Calculated properties

We ran SCAN on ZrSi5C3Ge3 in #6 (under 16 GPa pressure) and found that its density of states within about 0.4 eV of the Fermi energy is 0.221 states/eV per atom.

When HfNb2Mo3N6 in #156 is calculated with PBEsol, the density of states within about 0.4 eV of the Fermi energy is 0.467 states/eV per atom.